First-principles data

1. beta-Si3N4 (space group P63/m), Mg on Si's site next to Ti on Si's site, charge -2, atom: Ti with 4 N at 1.77 to 1.92 Å, part of the defect: r2SCAN ΔSCF (remark: such values missed their lab check, which had only other elements) ΔEB(Ti 2p) relative to Ti_Si (q = 0) -1.41 eV, initial-state Ti 2p binding-energy shift with respect to the Ti_Si defect with charge 0 -1.55 eV, core-hole screening contribution to the Ti 2p binding-energy shift with respect to substitutional Ti_Si with charge 0 0.14 eV
2. solution equilibrium [In(C2H8N2)2(H2O)2]^3+ + C2H8N2 <=> [In(C2H8N2)3]^3+ + 2 H2O with water as the solvent, ligand, in any protonation state: ethylenediamine: r2SCAN-D4/SMD//B3LYP-D4 with no outer waters (remark: the same calculation in ωB97M-V/SMD missed its lab check; the method's mean absolute error on like measurements is 10.1 log units) binding constant expressed as log10 K at 25 °C 12.5
3. dissociation step C2(a) → 2 C(a) on Ti5Si3(0001) with an outermost layer of Si and Ti atoms: RPBE//rev-vdW-DF2 (remark: the program warned about an electronic state; an adsorbed atom has sunk below the surface) transition-state energy relative to the adsorbed reactant 0.35 eV
4. a free-standing (111) film of 5 cation layers cut from monoclinic (P21/c) HfO2, with 1 × (3 O replaced by 2 N) on each face per 49 Å² cell: r2SCAN+rVV10 (remark: not checked against measurements) surface stress component parallel to the 7.26 Å lattice vector (positive = tensile) 6.32 N/m, tension-positive surface stress at right angles to the cell's 7.26 Å side 1.46 N/m